Computed values

r2SCAN meta-GGA gives hexagonal Ho₆CoPb₂ (P6̄2m, no. 189) (remark: 4f moments left out) a net magnetic moment μ of 0.3 μB per atom. r2SCAN meta-GGA predicts that Cr8O21 (P-1) has a net magnetic moment μ of 0.0 μB per atom. r2SCAN meta-GGA predicts that BaSiN2 (Cmce) has a net magnetic moment μ of 0.0 μB per atom. r2SCAN meta-GGA gives A15 Mo₃Os a net magnetic moment μ of 0.0 μB per atom. r2SCAN meta-GGA gives chalcopyrite MgSiP₂ a net magnetic moment μ of 0.0 μB per atom. r2SCAN meta-GGA predicts that trigonal Ca₂H₃Br (P3̄m1, no. 164) has a net magnetic moment μ of 0.0 μB per atom. r2SCAN+rVV10 predicts that monoclinic ordered ZrSe₁.₅S₁.₅ (Pm, no. 6) has a net magnetic moment μ of 0.0 μB per atom. r2SCAN+rVV10 gives orthorhombic LiAlSeS (Pmm2, no. 25) a net magnetic moment μ of 0.0 μB per atom. r2SCAN+rVV10 predicts that monoclinic ZnBe₂Te₃ (Cc, no. 9) has a net magnetic moment μ of 0.0 μB per atom. r2SCAN meta-GGA predicts that Ag3ZrTe4 (P-43m) has a net magnetic moment μ of 0.0 μB per atom. r2SCAN meta-GGA predicts that MgCdO2 (Pna21) has a net magnetic moment μ of 0.0 μB per atom. r2SCAN meta-GGA predicts that orthorhombic CuCrSnSe₄ (Imma, no. 74) has a net magnetic moment μ of 0.0 μB per atom. r2SCAN+rVV10 gives rucklidgeite (PbBi2Te4) (R-3m) a net magnetic moment μ of 0.0 μB per atom. r2SCAN meta-GGA predicts that monoclinic NpNbO₄ (C2/c, no. 15) has a net magnetic moment μ of 0.0 μB per atom. r2SCAN meta-GGA gives Zr2MnFe3 (R-3m) a net magnetic moment μ of 1.2 μB per atom. r2SCAN meta-GGA gives monoclinic K₃AlO₃ (C2/m, no. 12) a net magnetic moment μ of 0.0 μB per atom. r2SCAN+rVV10 predicts that tetragonal Fe₂AuGaTe₄ (I4̄2m, no. 121) has a net magnetic moment μ of 0.0 μB per atom. r2SCAN+rVV10 gives LiNiSbO4 (Imma) a net magnetic moment μ of 0.0 μB per atom. r2SCAN meta-GGA predicts that orthorhombic CaAgPO₄ (Cmcm, no. 63) has a net magnetic moment μ of 0.0 μB per atom. r2SCAN meta-GGA predicts that Ba3V2O7 (I4/mmm) (remark: the magnetic order is undecided) has a net magnetic moment μ of 0.2 μB per atom. r2SCAN meta-GGA predicts that orthorhombic Cu₂NiO₃ (Pmmn, no. 59) has a net magnetic moment μ of 0.0 μB per atom. r2SCANh gives Ba3HfTa4O15 (Pc) a net magnetic moment μ of 0.0 μB per atom. r2SCAN meta-GGA predicts that rhombohedral Cu₃Ti₃S₈ (R3̄m, no. 166) has a net magnetic moment μ of 0.0 μB per atom. r2SCAN meta-GGA gives cubic CaPd₇ (Fm3̄m, no. 225) a net magnetic moment μ of 0.0 μB per atom. r2SCAN+rVV10 gives cubic Ba₆ZrS₈ (Fm3̄m, no. 225) a net magnetic moment μ of 0.0 μB per atom. r2SCAN+U gives orthorhombic FeAlTiO₅ (Cmc2₁, no. 36) a net magnetic moment μ of 0.0 μB per atom. r2SCAN meta-GGA predicts that Ta3Cr3N (Fd-3m) has a net magnetic moment μ of 0.1 μB per atom. r2SCAN+rVV10 gives orthorhombic (SOF₃)(PF₆) (Pnma, no. 62) a net magnetic moment μ of 0.0 μB per atom. r2SCAN+rVV10 gives Ba2AsCl (R-3m) a net magnetic moment μ of 0.0 μB per atom. r2SCAN meta-GGA gives monoclinic Cs₂K(CO₃)F (C2, no. 5) a net magnetic moment μ of 0.0 μB per atom. r2SCANh gives tetragonal Ba₂YTaO₆ (I4/m, no. 87) a net magnetic moment μ of 0.0 μB per atom. r2SCAN meta-GGA gives tetragonal CaTiN₂ (I4₁/amd, no. 141) a net magnetic moment μ of 0.0 μB per atom.